We ran r²SCAN on CoCuGe2 (space group P21) and found that its maximum local magnetic moment is 0.80 μB, its spontaneous magnetization is 0.00 T, its magnitude of the spin polarisation of the Fermi-level density of states is 0.00 % and its energetic preference for ferromagnetism over the lowest-lying alternative ordering is -8 meV per magnetic atom.
We ran HSE06 on BiNi2ScO6 (space group R3) and found that its maximum local magnetic moment is 1.72 μB, its spontaneous magnetization is 0.00 T and its energetic preference for ferromagnetism over the lowest-lying alternative ordering is -1 meV per magnetic atom.